Q: What does LAK ΔSCF on r2SCAN geometries give for a random atom in amorphous InGaZnO4 with a low mass density of 5.53 g cm⁻³ (no defects introduced) (remark: not checked against measurements; a learned potential made the glass)?
A: The site-averaged O 1s CLS (64 sites, site BE minus mean O BE in the defect-free film) is 0.01 eV, the lowest O 1s core-level shift among 64 sites, relative to the mean O 1s binding energy of the defect-free film is -0.83 eV, the shift in O 1s core-electron binding energy (ΔCEBE) from the O average of the film without defects, maximum of 64 sites is 0.87 eV, the 1-sigma scatter of the oxygen 1s core-electron binding energy shift (ΔCEBE) across 64 sites is 0.36 eV, the mean core-level binding-energy shift ΔEB of O 1s (5 sites bonded to 2 Ga and 1 Zn, zero at the O average of the defect-free film) is 0.18 eV and the mean core-level binding-energy shift ΔEB of O 1s (5 sites bonded to 1 Ga and 2 Zn, zero at the O average of the defect-free film) is -0.22 eV.